HISS run on missing O atom with F added, near the boundary of amorphous Al2O3 on amorphous SiO2, in the amorphous Al2O3, 0.5 Å away from interface 2 (remark: one site in one model; the same calculation in HSE06 missed its lab check) finished: (+1/-1) charge transition level above the a-Al2O3 VBM = 5.42 eV